formula & symmetry & system & functional & remark & result \\
\hline
trigonal Al₆FeGe₂ & P31m & silicon substituting for germanium, sublattice concentration 1/12 & HSE06 & doubtful: the cells may differ in a second way, such as a distortion that only some of them made, so their differences needn't come from the stated change & electronic DOS in a window of about ±0.4 eV centered on the Fermi energy 0.190 states/eV per atom \\
tetragonal Al₄Ir₃La₂Pd & P4̄m2 & neutral aluminum antisite on the palladium site, 40-site supercell & r²SCAN & - & electronic DOS in a window of about ±0.4 eV centered on the Fermi energy 0.613 states/eV per atom \\
orthorhombic Ca₃Pd & Pnma & - & TM & - & theoretical bandgap 0.0 eV \\
rhombohedral IrNi₃Sc₂ & R3̄m & neutral scandium vacancy, 24-site supercell & LDA & - & electronic DOS in a window of about ±0.4 eV centered on the Fermi energy 0.880 states/eV per atom \\
rhombohedral F₆MoV & R3̄ & - & r²SCAN & - & formation energy per atom -2.9 eV/atom \\
tetragonal Al₄As₅Ga₃P₂ & I4̄m2 & neutral phosphorus antisite on the gallium site (next to 2 As and 2 P), 28-atom simulation cell, with respect to the elemental phases & PET-OMAD-S+D3(BJ) (machine-learned potential) & - & E_form 2.2 eV \\
orthorhombic In₃N₆Sc₂Y & Pmmm & sulfur substituting for nitrogen (next to 4 In and 2 Sc), sublattice concentration 1/24 & GGA-PBEsol & - & substitution energy E_sub 0.3 eV \\
cubic CaF₆Rb₂Zn & Fm3̄m & bromine substituting for fluorine, sublattice concentration 1/24 & AM05 & - & theoretical widest band gap in the vicinity of the Fermi level 4.919 eV; theoretical energy separation between the highest filled and lowest empty states 4.919 eV \\